1. tetragonal SnTiPbSrO6 in I-4m2: MACE-MPA-0 (machine-learned potential) V/N 13.1 A^3/atom
2. monoclinic Pt3ZrSi3Ge in Pm, +1% (001) biaxial strain: LAK average DOS within approximately ±0.2 eV of the Fermi level 0.379 states/eV per atom
3. WMoN2 in P-3m1, +2% biaxial strain in the (10-10) plane: MACE-MPA-0 (machine-learned potential) V/N 10.2 A^3/atom
4. trigonal CdGeCO in P3m1: r2SCAN+rVV10 V/N 15.1 A^3/atom